At the DD-RSH-CAM level, monoclinic Al₂₂Mg₇O₄₀ (Cm, No. 8) shows a calculated band gap of 7.76 eV.

At the r2SCAN+rVV10 level, orthorhombic In₄BaTe₇ (Pmn2₁, No. 31) shows a volume of 37.2 Å³/atom.

According to r²SCAN, triclinic In₇MnCd₈Cs₈F₄₈ (P1̄, No. 2) (remark: the magnetic order is undecided) has a largest atomic moment of 3.26 μB, a magnetisation of 0.04 T and a lead of parallel spins over the best other order of 0.0 meV per magnetic atom.

At the r2SCAN+rVV10 level, trigonal InSiSe₃ (P3̄1m, No. 162) shows a density of 5.05 g/cm³, an energy above competing phases of -52 meV/atom and a cohesive energy of 3.73 eV/atom.

At the r²SCAN level, the (0 1 0) surface of monoclinic CrCd₁₁Hg₁₂O₂₄ (C2/m, No. 12) shows a work function of 3.64 eV.

At the r2SCAN+rVV10 level, the (101) surface of In4Sb3Se (I-42m) shows a work function of 4.27 eV.

According to r²SCAN, the (1 1 2) surface of tetragonal AlMnFe₂ (I4/mmm, No. 139) has a surface energy of 1.90 J/m2.

According to r²SCAN, FeAl3 (P42/mnm) has a density of 3.74 g/cm³, an energy above competing phases of 19 meV/atom and a cohesive energy of 4.07 eV/atom. Experimentally, FeAl3 (monoclinic, C2/m) has a density of 3.95 g/cm³.